Simulation summary

| formula | space group | lab value | theory | result |
|---|---|---|---|---|
| CaMg2Ga2N4 | Cm | - | r2SCAN | rms displacement along one axis at 298 K (Ca) 0.089 Å; rms displacement along one axis at 298 K (Mg) 0.074 Å; rms displacement along one axis at 298 K (Ga) 0.064 Å; rms displacement along one axis at 298 K (N) 0.075 Å |
| ZnTa<sub>2</sub>O<sub>6</sub> | P4<sub>2</sub>/mnm | ZnTa2O6 (Pbcn): static permittivity 38 (ceramic, at microwave frequency) | r2SCAN | mean electronic permittivity 5.10; mean static permittivity 34.8; mean polar phonon 83 meV; mean phonon 45 meV |